First-principles data

We ran r2SCAN+rVV10 on bromine trifluoride in Cmc2<sub>1</sub> and found that its mean Bader basin volume V<sub>Bader</sub> of Br is 17.7 Å3 and its mean Bader basin volume V<sub>Bader</sub> of F is 14.0 Å3. When NbV<sub>3</sub>O<sub>10</sub> in P-4m2 is calculated with r2SCAN+rVV10, the mean Bader basin volume V<sub>Bader</sub> of Nb is 11.1 Å3, the mean Bader basin volume V<sub>Bader</sub> of V is 6.9 Å3 and the mean Bader basin volume V<sub>Bader</sub> of O is 14.8 Å3. When SrCa<sub>2</sub>TeO<sub>6</sub> in R-3 is calculated with r2SCAN, the mean Bader basin volume V<sub>Bader</sub> of Sr is 16.6 Å3, the mean Bader basin volume V<sub>Bader</sub> of Ca is 12.8 Å3, the mean Bader basin volume V<sub>Bader</sub> of Te is 8.4 Å3 and the mean Bader basin volume V<sub>Bader</sub> of O is 15.4 Å3. When W<sub>2</sub>RuB<sub>2</sub> in Pnnm is calculated with r2SCAN, the mean Bader basin volume V<sub>Bader</sub> of W is 12.7 Å3, the mean Bader basin volume V<sub>Bader</sub> of Ru is 14.6 Å3 and the mean Bader basin volume V<sub>Bader</sub> of B is 7.7 Å3. When LaSi<sub>2</sub>P<sub>6</sub> in Cmc2<sub>1</sub> is calculated with r2SCAN, the mean Bader basin volume V<sub>Bader</sub> of La is 22.1 Å3, the mean Bader basin volume V<sub>Bader</sub> of Si is 8.7 Å3 and the mean Bader basin volume V<sub>Bader</sub> of P is 24.9 Å3. When Cs<sub>8</sub>Au<sub>5</sub>H in I-4 is calculated with r2SCAN, the mean Bader basin volume V<sub>Bader</sub> of Cs is 41.8 Å3, the mean Bader basin volume V<sub>Bader</sub> of Au is 50.2 Å3 and the mean Bader basin volume V<sub>Bader</sub> of H is 28.1 Å3. We ran r2SCAN on Hf<sub>3</sub>TiIn<sub>4</sub> in Pmna and found that its mean Bader basin volume V<sub>Bader</sub> of Hf is 19.5 Å3, its mean Bader basin volume V<sub>Bader</sub> of Ti is 14.8 Å3 and its mean Bader basin volume V<sub>Bader</sub> of In is 24.2 Å3. When LiCrMo<sub>2</sub>O<sub>8</sub> in P-1 is calculated with r2SCAN+U, the mean Bader basin volume V<sub>Bader</sub> of Li is 3.4 Å3, the mean Bader basin volume V<sub>Bader</sub> of Cr is 7.6 Å3, the mean Bader basin volume V<sub>Bader</sub> of Mo is 10.4 Å3 and the mean Bader basin volume V<sub>Bader</sub> of O is 15.5 Å3. When Tl<sub>2</sub>Ni<sub>3</sub>PtSe<sub>6</sub> in P-3m1 is calculated with r2SCAN, the mean Bader basin volume V<sub>Bader</sub> of Tl is 28.6 Å3, the mean Bader basin volume V<sub>Bader</sub> of Ni is 12.2 Å3, the mean Bader basin volume V<sub>Bader</sub> of Pt is 18.4 Å3 and the mean Bader basin volume V<sub>Bader</sub> of Se is 26.2 Å3. We ran r2SCAN on AgAl<sub>4</sub> in Immm and found that its mean Bader basin volume V<sub>Bader</sub> of Ag is 20.6 Å3 and its mean Bader basin volume V<sub>Bader</sub> of Al is 15.2 Å3. We ran r2SCAN on Sr<sub>2</sub>PtAu<sub>3</sub>In<sub>4</sub> in P-4m2 and found that its mean Bader basin volume V<sub>Bader</sub> of Sr is 20.4 Å3, its mean Bader basin volume V<sub>Bader</sub> of Pt is 27.7 Å3, its mean Bader basin volume V<sub>Bader</sub> of Au is 29.9 Å3 and its mean Bader basin volume V<sub>Bader</sub> of In is 22.2 Å3. We ran r2SCAN on SnNb<sub>3</sub>O<sub>6</sub> in P6<sub>3</sub>/mcm and found that its mean Bader basin volume V<sub>Bader</sub> of Sn is 24.2 Å3, its mean Bader basin volume V<sub>Bader</sub> of Nb is 11.0 Å3 and its mean Bader basin volume V<sub>Bader</sub> of O is 13.8 Å3.